formula  symmetry  case  experiment  functional  remark  result
NbWSe4  P-6m2  Sb_W, 1 in 4  -  GFN1-xTB (tight binding)  doubtful: it relaxed to a cell whose proportions differ from the given one's by over 8%  density of electronic states g(E) within roughly 0.4 eV on either side of the Fermi level 0.715 states/eV per atom
bcc indium  -  -  In (A6, tetragonal, I4/mmm): density = 7.28 g/cm³ (x-ray)  PBE  -  lattice constant a 3.814 Å; mass density 6.872 g/cm^3; average nearest-neighbor distance 3.303 Å; average bond length from In to its 8 closest atoms 3.303 Å
bcc strontium  -  -  -  LDA  -  density of electronic states g(E) within roughly 0.2 eV on either side of the Fermi level 1.072 states/eV per atom
ordered BiSbSe1.5Te1.5  C2/m  -  -  PBE+D3(BJ)  -  formation enthalpy -0.25 eV per atom
NbWTe4  P-6m2  V_W×, 24-atom cell, from the pure elements  -  PET-OMAD-S (machine-learned potential)  doubtful: it includes the strain energy of another functional's geometry  defect formation enthalpy ΔHf 2.22 eV
alpha-quartz silicon dioxide  -  (0001) surface plane, 9.1 Å film  -  PBEsol  -  average nearest-neighbor distance 1.595 Å; distance between the top and bottom atomic planes of the slab 8.161 Å; minimum distance between any two atoms 1.525 Å
Hf2SnSiO8  I-4m2  neutral Sn vacancy, 48-atom cell  -  PBEsol  -  total spin magnetic moment of the cell 4 μB; maximum local spin moment 0.662 μB
Rh3Te2  Cmcm  -  -  PBEsol  -  formation enthalpy -0.27 eV per atom
TaCu  R-3m  (11-20) surface plane, 5.5 Å film  -  PBEsol  -  average nearest-neighbor distance 2.546 Å; distance between the top and bottom atomic planes of the slab 3.877 Å; minimum distance between any two atoms 2.492 Å
W2MoSi6  C2/m  (100) surface plane, 7.8 Å film  -  PBEsol  -  density of electronic states g(E) within roughly 0.2 eV on either side of the Fermi level 0.574 states/eV per atom
TiCu2  Cmcm  (001) surface plane, 10.9 Å film  -  WC  doubtful: it includes the strain energy of another functional's geometry  surface energy γ 1.82 J/m²
Ta2VC3  I4/mmm  -  -  PET-OMat-S (machine-learned potential)  -  lowest zone-centre optic mode frequency (negative when imaginary) 130.0 1/cm